Calculated properties

formula  symmetry  case  method  remark  result
CaSn4Te5  I4/mmm, No. 139  (110) facet  r2SCAN+rVV10  -  ionization potential (IP) 4.4 eV
CuInSnS4  Imma, No. 74  -  r2SCAN+rVV10  -  maximum directional lattice thermal conductivity at 300 K from the Boltzmann transport equation with r2SCAN 5.43 W m-1 K-1
Sr2Ag5Ga5  Pmmm, No. 47  -  r²SCAN  -  atomic volume 20 Å³/atom
Dy2Ni2In  P4/mbm  -  r2SCAN+rVV10, from the optical spectrum  -  Drude plasma frequency 3.94 eV
Ba2CrNbO6  R-3m, No. 166  temperature: 300  Boltzmann equation in the hybrid HSE06  without scattering by spins  average lattice thermal conductivity at 300 K from the Boltzmann transport equation (HSE06) 3.27 W m-1 K-1; smallest eigenvalue of κ_lat (HSE06, phonon BTE, T = 300 K) 3.18 W m-1 K-1; lattice thermal conductivity anisotropy ratio κ_max/κ_min at 300 K (BTE, HSE06) 1.09
Y5N4  P-3m1, No. 164  (01-12) facet  LDA  -  workfunction 2.8 eV
Zr8ON2  C2/m, No. 12  -  r²SCAN  -  atomic volume 18 Å³/atom
Hg5Te4Se  R3m, No. 160  (11-26) facet  r2SCAN+rVV10  -  surface formation energy 0.3 J m-2